Simulation summary

Q: What does r2SCAN give for Ta2PtCu (Pmm2, no. 25)?
A: The absorption of a small sphere in water (400 to 700 nm) is 10 μm²/μm³ and the absorption of a small sphere in water (700 to 1350 nm) is 5.0 μm²/μm³.

Task: estimate the r2SCAN result for KPb(CO3)2 (C2/c).
Answer: absorption of a small sphere in water (400 to 700 nm) 10 μm²/μm³ and absorption of a small sphere in water (700 to 1350 nm) 21 μm²/μm³

Q: What does r2SCAN give for Y12Cu6Ga (Im-3, no. 204)?
A: The absorption of a small sphere in water (400 to 700 nm) is 22 μm²/μm³ and the absorption of a small sphere in water (700 to 1350 nm) is 5.5 μm²/μm³.

Q: What does r2SCAN give for Ca2Rh3CuSn4 (P-4m2, no. 115)?
A: The absorption of a small sphere in water (400 to 700 nm) is 31 μm²/μm³ and the absorption of a small sphere in water (700 to 1350 nm) is 5.0 μm²/μm³.

Q: What does r2SCAN give for Ti2Zn5Al (Pbam, no. 55)?
A: The absorption of a small sphere in water (400 to 700 nm) is 18 μm²/μm³ and the absorption of a small sphere in water (700 to 1350 nm) is 7.0 μm²/μm³.

Q: What does r2SCAN give for Rh2FeGa (Fm-3m, no. 225)?
A: The absorption of a small sphere in water (400 to 700 nm) is 9.4 μm²/μm³ and the absorption of a small sphere in water (700 to 1350 nm) is 4.3 μm²/μm³.

Task: estimate the r2SCAN result for Y2IrAu (P4/mmm, no. 123).
Answer: absorption of a small sphere in water (400 to 700 nm) 25 μm²/μm³ and absorption of a small sphere in water (700 to 1350 nm) 7.3 μm²/μm³

Task: estimate the r2SCAN result for Ba3Ag2In4 (C2/m, no. 12).
Answer: absorption of a small sphere in water (400 to 700 nm) 22 μm²/μm³ and absorption of a small sphere in water (700 to 1350 nm) 6.5 μm²/μm³

Q: What does r2SCAN give for ZrPd5Au2 (Pbam, no. 55)?
A: The absorption of a small sphere in water (400 to 700 nm) is 13 μm²/μm³ and the absorption of a small sphere in water (700 to 1350 nm) is 3.5 μm²/μm³.

Task: estimate the r2SCAN result for Hf3Ni7Si4 (C2/m, no. 12).
Answer: absorption of a small sphere in water (400 to 700 nm) 15 μm²/μm³ and absorption of a small sphere in water (700 to 1350 nm) 5.3 μm²/μm³

Task: estimate the r2SCAN result for SrMg2AuGe (I4mm, no. 107).
Answer: absorption of a small sphere in water (400 to 700 nm) 16 μm²/μm³ and absorption of a small sphere in water (700 to 1350 nm) 7.8 μm²/μm³

Q: What does r2SCAN give for LaPdGa3 (I4mm, no. 107)?
A: The absorption of a small sphere in water (400 to 700 nm) is 17 μm²/μm³ and the absorption of a small sphere in water (700 to 1350 nm) is 4.8 μm²/μm³.

Q: What does r2SCAN give for BaAu4In2 (I4/mcm)?
A: The absorption of a small sphere in water (400 to 700 nm) is 19 μm²/μm³ and the absorption of a small sphere in water (700 to 1350 nm) is 6.9 μm²/μm³.

Q: What does r2SCAN give for TiAu2Zn (Fm-3m, no. 225)?
A: The absorption of a small sphere in water (400 to 700 nm) is 14 μm²/μm³ and the absorption of a small sphere in water (700 to 1350 nm) is 7.6 μm²/μm³.

Q: What does r2SCAN give for BaCuMgSe3 (Cmcm, no. 63)?
A: The absorption of a small sphere in water (400 to 700 nm) is 2.6 μm²/μm³ and the absorption of a small sphere in water (700 to 1350 nm) is 17 μm²/μm³.

Q: What does r2SCAN give for HfNbGe2Sb2 (P4mm, no. 99)?
A: The absorption of a small sphere in water (400 to 700 nm) is 7.3 μm²/μm³ and the absorption of a small sphere in water (700 to 1350 nm) is 3.9 μm²/μm³.

Task: estimate the r2SCAN result for CaTi4Ir5 (P4/mmm, no. 123).
Answer: absorption of a small sphere in water (400 to 700 nm) 9.2 μm²/μm³ and absorption of a small sphere in water (700 to 1350 nm) 5.2 μm²/μm³

Task: estimate the r²SCAN+rVV10 result for Y4BiAs2Se (P2/m).
Answer: absorption of a small sphere in water (400 to 700 nm) 10 μm²/μm³ and absorption of a small sphere in water (700 to 1350 nm) 8.1 μm²/μm³

Task: estimate the r2SCAN result for Y3ScAu4 (P4/mmm, no. 123).
Answer: absorption of a small sphere in water (400 to 700 nm) 29 μm²/μm³ and absorption of a small sphere in water (700 to 1350 nm) 7.0 μm²/μm³

Task: estimate the r2SCAN result for BaIn2Sn8 (C2/m).
Answer: absorption of a small sphere in water (400 to 700 nm) 9.3 μm²/μm³ and absorption of a small sphere in water (700 to 1350 nm) 2.5 μm²/μm³

Task: estimate the r2SCAN result for ZrRhCuGa (F-43m, no. 216).
Answer: absorption of a small sphere in water (400 to 700 nm) 11 μm²/μm³ and absorption of a small sphere in water (700 to 1350 nm) 6.0 μm²/μm³

Q: What does r2SCAN give for Sc4Co3Al16 (P4/mmm, no. 123)?
A: The absorption of a small sphere in water (400 to 700 nm) is 12 μm²/μm³ and the absorption of a small sphere in water (700 to 1350 nm) is 4.4 μm²/μm³.

Q: What does r2SCAN give for Ca4Au2Ge (R-3m, no. 166)?
A: The absorption of a small sphere in water (400 to 700 nm) is 33 μm²/μm³ and the absorption of a small sphere in water (700 to 1350 nm) is 5.9 μm²/μm³.

Task: estimate the r²SCAN+rVV10 result for Zr2BBr2 (R-3m, no. 166).
Answer: absorption of a small sphere in water (400 to 700 nm) 14 μm²/μm³ and absorption of a small sphere in water (700 to 1350 nm) 12 μm²/μm³